Simulation summary

LiNb₂O₅ in #63, compare: mixture by PBEsol -> V_PBEsol 12.40 Å3/atom, PBEsol formation enthalpy ΔH_f at 0 K -2.590 eV atom⁻¹